crystal	symmetry	case	functional	remark	result
CrMo₂WN₄	P3̄m1	(112̄0) surface plane, 4.2-Å-thick slab	DFT (r2SCAN)	doubtful: it includes the strain energy of another functional's geometry	surface energy 2.61 J/m2
Ga5AlP3As3	Pm	Bi substituting for As (site 2 of 3), 1 in 6	DFT (LDA)	doubtful: it includes the strain energy of another functional's geometry	substitution energy 1.55 eV
Ti3CrN4	C2/m	(010) surface, 7.4 Å film	optB88-vdW	doubtful: it includes the strain energy of another functional's geometry	surface energy 2.91 J/m2
C15 Al₂Ca	-	indium substitutional on aluminum, on 1 of 16 sublattice sites	DFT (PBEsol)	-	substitution energy 0.01 eV